Simulation summary

[transition-state theory on ωB97M-V//PBE0-D3(BJ) with Lindemann falloff] gas-phase reaction AlH2(iPr-amd) → AlH2(CH3) + CH3CH(CH3)NCNCH(CH3)CH3, iPr-amd: N,N'-diisopropylacetamidinate (remark: this method missed its lab check on main-group rates; the saddle lies below the separated products; a bond opens before this saddle, over an unknown barrier): log10 of an upper bound on the rate constant in s⁻¹ (300 °C, in 100 Pa of N2) = -9.7
[r²SCAN+rVV10 with PBEsol's Born charges and ε∞] perovskite SrTiO3 with 1 La for Sr and 1 N for O in 8 formula units, lowest arrangement found, stress-free, space group P1, pseudocubic axes a ≤ b ≤ c, single domain at 0 K and fixed strain (remark: this method missed its lab check; a very soft mode makes the permittivity uncertain along one axis; functionals disagree on whether it's polar; the cell is polar, so this may be a frozen ferroelectric's response; omits the quantum motion that keeps real SrTiO3 non-polar): mean static permittivity = 347, static permittivity along a = 346, static permittivity along b = 275, static permittivity along c = 419